{"formula": "monoclinic InGaZnO₄", "sg": "P2/m", "case": "(Oᵢ + Hf_{In}) complex, row-ordered Ga/Zn, charge state 0, S = 1/2, at the In site coordinated by 6 O (average distance 2.19 Å), approximately Cs symmetry", "xc": "DD-PBE0 on HSE06 geometries", "remark": "this charge is never the stable one", "net spin on all the Ga atoms [electrons]": 0.00, "net spin on all the Hf atoms [electrons]": -0.02, "net spin on all the In atoms [electrons]": -0.01, "net spin on all the O atoms [electrons]": 1.03, "net spin on all the Zn atoms [electrons]": -0.01}